DFT results

Task: estimate the DFT (r2SCAN) result for ZrPdSb (space group P4/nmm, no. 129).
Answer: magnetization M 0.00 Bohr magnetons per atom

Q: What does r²SCAN+rVV10 give for Tl2Cu2TiTe4 (space group C2/m)?
A: The mean atomic volume is 26.3 A^3/atom.